DFT results

| Compound | System | Theory | Result |
|---|---|---|---|
| calcium- and silicon-codoped wurtzite AlN, with 16.7% and 16.7% of cation sites occupied, respectively | (0001)-oriented film at +3% biaxial strain, single Al32Ca8Si8N48 special quasirandom structure | r2SCAN+rVV10 | average Bader charge of Al 2.48 e; average Bader charge of Ca 1.44 e; average Bader charge of Si 3.10 e; average Bader charge of N -2.41 e |
| antipolar HfO2 (orthorhombic, Pbca, No. 61) with cation-site occupancies of 3.12% Al and 3.12% Sc and a compensating O-site vacancy fraction of 1.56% | fully relaxed Hf30AlScO63 supercell, one special quasi-random structure | r2SCAN+rVV10 | average Bader charge of Al 2.60 e; average Bader charge of Hf 2.73 e; average Bader charge of Sc 2.14 e; average Bader charge of O -1.37 e |
| layered hexagonal (held flat) Al0.83Sc0.17N with Gd on 2.08% of the cation sites | stress-free, one quasi-random Al39Sc8GdN48 cell | r2SCAN+rVV10 | average Bader charge of Al 2.52 e; average Bader charge of Gd 1.84 e; average Bader charge of Sc 1.88 e; average Bader charge of N -2.40 e |
| polar o-ZrO2 co-doped on the cation sublattice with Al (12.5%) and Nb (12.5%) | fully relaxed Zr24Al4Nb4O64 supercell, one special quasi-random structure | r2SCAN+rVV10 | average Bader charge of Al 2.60 e; average Bader charge of Zr 2.69 e; average Bader charge of Nb 2.87 e; average Bader charge of O -1.35 e |